HSE06 on r²SCAN+rVV10 geometries gives In-substituted GaN in the layered hexagonal phase, kept flat, with In at 16.7% cation-site occupancy (clamped to the wurtzite phase's (0001) plane at +1% biaxial strain, one quasi-random Ga40In8N48 cell) (remark: not checked against measurements) a highest filled level relative to the wurtzite film's (aligned at the anions) of 0.14 eV and a lowest empty level relative to the wurtzite film's (aligned at the anions) of 0.23 eV. HSE06 on r²SCAN+rVV10 geometries predicts that Lu-substituted GaN in the layered hexagonal phase, kept flat, with Lu at 33.3% cation-site occupancy (clamped to the wurtzite phase's (0001) plane at +1% biaxial strain, one quasi-random Ga32Lu16N48 cell) (remark: not checked against measurements) has a highest filled level relative to the wurtzite film's (aligned at the anions) of 0.72 eV and a lowest empty level relative to the wurtzite film's (aligned at the anions) of 0.23 eV. HSE06 on r²SCAN+rVV10 geometries predicts that (Mg, Ti) co-doped layered hexagonal GaN with 16.7% Mg and 16.7% Ti on the cation sites, layers held flat (clamped to the wurtzite phase's (0001) plane at 0% biaxial strain, one quasi-random Ga32Mg8Ti8N48 cell) (remark: not checked against measurements) has a highest filled level relative to the wurtzite film's (aligned at the anions) of 0.43 eV and a lowest empty level relative to the wurtzite film's (aligned at the anions) of -0.13 eV.